Simulation summary

second transition state in the aqueous cleavage of the Si-Si bond of Si(OH)3-SiH2OH (a cluster model of silicon) by OH⁻, 3 further explicit waters, etchant at 1 mol/L, associative path; at this point: Si-Si breaks by ωB97M-V/SMD//B3LYP-D4 -> WBI of the Si–Si bond to the leaving group 0.40, IAO atomic charge at the Si centre 1.76 e, IAO partial charge of the leaving silicon atom 0.30 e
CdRuLa4 [No. 216], after r2SCAN structural relaxation by r²SCAN -> Fermi velocity averaged over the Fermi surface 1.64 ×10⁵ m/s
NiLuGe [No. 62], r2SCAN-optimized geometry with lattice parameters b < a < c by LAK + Boltzmann transport with a constant mean free path (remark: the same calculation in r2SCAN missed its lab check; so anisotropic that a polycrystal's value can lie far from the mean) -> weak-field ordinary Hall coefficient at 295 K with the magnetic field along the a axis 3.88 ×10⁻¹⁰ m³/C, ordinary Hall coefficient for B ∥ b and ωcτ ≪ 1 at 295 K (RH < 0 for electrons) 1.84 ×10⁻¹⁰ m³/C, low-field ordinary RH (295 K, H ∥ c) 2.37 ×10⁻¹⁰ m³/C, ordinary Hall coefficient R0 in the weak-field limit at 295 K, averaged over directions (negative for electron-like carriers) 2.70 ×10⁻¹⁰ m³/C
clean TiN(100), reaction Ru(C6H6)(chd) → Ru(chd)* + C6H6* (Ru(C6H6)(chd) = (benzene)(1,3-cyclohexadiene)ruthenium) at a full inhibitor layer of bis(dimethylamino)dimethylsilane (bound by SiMe2(NMe2)2 → SiC4H12N* + C2H6N*; 1.1 per nm²), less one molecule per cell,, cell footprint 1.78 nm², gas pressure set to 10 Pa by transition-state theory on rev-vdW-DF2//r2SCAN+rVV10 (remark: not checked against measurements; from a constrained structure, not a true saddle; with estimated vibrations) -> Arrhenius activation energy for reaction from the adsorbed state (250 °C) 0.51 eV, lg(k/s⁻¹) for the reaction starting from the adsorbed state, 250 °C 8.1, lg(k_rev/s⁻¹), T = 250 °C -1.4, log10 γ (γ = reaction probability per collision) at 250 °C -3.3
a-In–Ga–Zn–O with cation ratio In:Ga:Zn = 2:3:1, Ga atom (bonded to 4 O at 1.82 to 1.90 Å) (the higher in coupling of 2 such), pristine, quenched model 1 by r²SCAN (remark: such values missed their lab check; a learned potential made the glass) -> ⁷¹Ga quadrupolar coupling constant C_Q 13.5 MHz, EFG tensor asymmetry 0.15
MoO(CH3)Cl3* + H* → MoOCl3* + CH4* on Mo(321) by harmonic transition-state theory on rev-vdW-DF2 (remark: this method missed its lab check on barriers; only an estimate, as no saddle converged; further bonds break past the saddle) -> log10 of the forward rate constant in s⁻¹ at 200 °C, per site at unit coverages 4.7, log10 of the forward rate constant in s⁻¹ at 300 °C, per site at unit coverages 6.3, log10 of the forward rate constant in s⁻¹ at 400 °C, per site at unit coverages 7.5, log₁₀(k_−1/s⁻¹), reverse step, per site with θ = 1 for each reacting adsorbate, T = 300 °C 3.7
C2H5* on Ir(111), surface cell area 1.03 nm² by RPBE//rev-vdW-DF2 (remark: a forced packing, past saturation) -> mean energy of formation per adsorbate from CH4(g) and H2(g) at 9.7 per nm² 3.18 eV
gas-phase reaction SiH2Et2 → SiHEt2 + H by a collision-limit estimate on PBE0-D3(BJ) (remark: not checked against measurements) -> log10 k∞ (s⁻¹), upper bound, 200 °C -23.7, log10 k∞ (s⁻¹), upper bound, 300 °C -16.6, log10 k∞ (s⁻¹), upper bound, 400 °C -11.5
Si(100)-(2×1), with one H on each dimer atom, AsH3 adsorbed, 1.18 nm² cell, gas at 10 Pa by transition-state theory on ωB97M-V//r2SCAN+rVV10 (remark: not checked against measurements) -> log₁₀ of the equilibrium fractional surface coverage of the undissociated molecule at 250 °C, reactions excluded -8.5
hafnon (HfSiO4), silicon vacancy, total spin moment of 2 μB in the 0 charge state and 1 μB in the -1 charge state by HISS (remark: the same atoms are lower as another defect; this method missed its lab check) -> (−/0) thermodynamic transition level above the valence band edge 2.84 eV, (−/0) thermodynamic transition level below the conduction band edge 5.37 eV
Au/Cu(100) (single adatom) by transition-state theory on PBEsol with r2SCAN+rVV10's prefactor (remark: the same calculation in r2SCAN+rVV10 missed its lab check on barriers; the prefactor is assumed, and may be tenfold off) -> Γex per path for adatom exchange with a surface atom at 25 °C 0.00013 s⁻¹, Γex per path for adatom exchange with a surface atom at 100 °C 0.23 s⁻¹, Γex per path for adatom exchange with a surface atom at 250 °C 1200 s⁻¹, Γex per path for adatom exchange with a surface atom at 400 °C 130000 s⁻¹
Al(110) + 6.7 H/nm² (adsorbed on the bare surface), reaction H(g) → H(surface), 0.90 nm² surface cell by rev-vdW-DF2//r2SCAN+rVV10 (remark: r2SCAN+rVV10 missed its lab check; a rebuilt layer, which a real surface needn't reach) -> mean differential reaction energy over the range from zero to this coverage -2.43 eV